{"compound": "Sr2CuO2Br2", "space_group": "I4/mmm", "method": "HSE06", "calculated E_gap [eV]": 2.7}
{"compound": "BaInSi", "space_group": "P6_3/mmc", "method": "r²SCAN", "calculated E_gap [eV]": 0.0}
{"compound": "CaAu3Ge", "space_group": "P4/nmm", "method": "r²SCAN", "calculated E_gap [eV]": 0.0}
{"compound": "KYbP2O7", "space_group": "P21/c", "method": "HSE06", "calculated E_gap [eV]": 5.0}
{"compound": "Ba2PtGe", "space_group": "P21/m", "method": "HSE06", "calculated E_gap [eV]": 0.0}
{"compound": "Ba2Ir3CuSb4", "space_group": "P-4m2", "method": "r²SCAN", "calculated E_gap [eV]": 0.0}
{"compound": "Pd3Pt", "space_group": "I4/mmm", "method": "HSE06", "calculated E_gap [eV]": 0.0}
{"compound": "Ba4AmO5", "space_group": "I4", "method": "HSE06", "calculated E_gap [eV]": 0.4}
{"compound": "RbMnTiSe3", "space_group": "P2_1/m", "method": "HSE06", "calculated E_gap [eV]": 1.6}
{"compound": "TlHfS2Cl", "space_group": "P2_1/m", "method": "HSE06", "calculated E_gap [eV]": 2.1}
{"compound": "Rb2NaUBr6", "space_group": "P2_1/c", "method": "HSE06", "calculated E_gap [eV]": 3.1}
{"compound": "Ba2PdGe6", "space_group": "P-3m1", "method": "r²SCAN", "calculated E_gap [eV]": 0.0}
{"compound": "PtAg2Au4", "space_group": "C2/m", "method": "r²SCAN", "calculated E_gap [eV]": 0.0}
{"compound": "Sr3Th3PuN8", "space_group": "R-3m", "method": "HSE06", "calculated E_gap [eV]": 1.7}
{"compound": "(NH4)2CuBr4·2H2O", "space_group": "P42/mnm", "method": "HSE06", "calculated E_gap [eV]": 2.8}
{"compound": "AgTi2S4", "space_group": "Fd-3m", "method": "HSE06", "calculated E_gap [eV]": 0.0}